When CaBr2 [R-3m] is calculated with HSE06+D3(BJ), the computed E_gap is 5.76 eV.
We ran hybrid DFT (HSE06) on ordered Si0.5Ge0.375Sn0.125 [P3m1] and found that its computed E_gap is 0.40 eV.
When BaMg2Ge2 [Fmmm] is calculated with HISS, the computed E_gap is 0.00 eV.
We ran hybrid DFT (HSE06) on RuIn2 [Fddd] (3 GPa) and found that its computed E_gap is 0.00 eV.
When TaRu3 [I4/mmm] (on the lattice of WRu3) is calculated with DFT (PBEsol), the computed E_gap is 0.00 eV.
We ran hybrid DFT (HSE06) on Cd4ZnS4Se [R3m] and found that its computed E_gap is 2.13 eV.
We ran r²SCAN+rVV10 on Cs2KZrOH5 [I4mm] and found that its computed E_gap is 2.20 eV.
When Ca2InGaP2 [P4mm] (3 GPa) is calculated with hybrid DFT (HSE06), the computed E_gap is 0.00 eV.
When PbSn2ZnS4 [Cm] is calculated with r²SCAN-L, the computed E_gap is 1.27 eV.
We ran hybrid DFT (HSE06) on Rb2NaAsBr2Cl4 [I4/mmm] and found that its computed E_gap is 3.64 eV.
When In2GaAlAs4 [P3m1] (lattice fixed to that of In2GaAlP4) is calculated with M06-SX, the computed E_gap is 1.28 eV.
We ran hybrid DFT (HSE06) on Mg2Si2PSb2As [C2] and found that its computed E_gap is 1.30 eV.